Simulation summary

compound & case & functional & remark & defect level (0/-1) above EV of silicon [eV] & defect level (-1/-2) above EV of silicon [eV] \\
\hline
Si vacancy near the interface of SiO2 on Si(001) under 1.5% biaxial tension & 2.1 Å from interface 1 into the Si, bonded to 4 Si atoms & HISS & one site in one model; one charge is only metastable; the defect moves or rebonds away from this site; includes a wider rearrangement of the stack; a lower state of another sort isn't counted; the same calculation in HSE06 missed its lab check & 1.24 & 1.55 \\